Calculated properties

Formula & Case & Theory & Remark & Result \\
\hline
dried amorphous SiO2, with strained, exposed Si and 1.4 free OH per nm² & Si atom (in Cl5Si2; bonded to 3 Cl and Si) of reacted Si2Cl6 (split into Cl5Si2 (on O) and Cl (on Si)), coverage 0.69 per nm² & r2SCAN on r2SCAN+rVV10 geometries & one small patch, and a learned potential made the glass; the surface is metastable, as it has a lower form; other products may be lower & Bader charge of Si (ground state) 2.19 e; Bader charge of Si (with the core hole, counting its charge) 1.40 e; adsorbate's gain of Bader electrons with the core hole (which overstates the charge transfer) 0.10 \\
β-Si3N4(0001) with 6.0 OH and 6.0 NH per nm² & Si atom (in C3H9Si; bonded to 3 C, and to O of the surface) of the adsorbed product of the step O-H* + SiMe3(NMe2) → O-SiMe3* + HNMe2, coverage 0.67 per nm² & r2SCAN on r2SCAN+rVV10 geometries & the surface is metastable, as it has a lower form; the product may have lower forms & Bader charge of Si (ground state) 2.91 e; Bader charge of Si (with the core hole, counting its charge) 2.20 e; adsorbate's gain of Bader electrons with the core hole (which overstates the charge transfer) 0.20 \\
Si(100)-(2×1), with one NH2 and one H on each dimer, and every NH2 on the same side of the row & surface Si atom (bonded to N and 2 Si, and to F of the adsorbate; 1.6 Å below the adsorbate-free surface's top heavy atom) beside reacted F2 (split into 2 × F (on Si)), coverage 0.85 per nm² & r2SCAN on r2SCAN+rVV10 geometries & other products may be lower & Bader charge of Si (ground state) 1.50 e; Bader charge of Si (with the core hole, counting its charge) 0.79 e \\